First-principles data

formula; method; remark; log10 k_des (s⁻¹) at 200 °C; log10 k_des (s⁻¹) at 300 °C; log10 k_des (s⁻¹) at 400 °C
MoH2Cp2 adsorbed on Mo(110); detailed balance with unit sticking on rev-vdW-DF2; "this method missed its lab check on binding energies; an adsorbate's ring lies on the surface, and has nearly left its metal; some starts fell apart, so it may be short-lived"; -32.6; -23.8; -17.7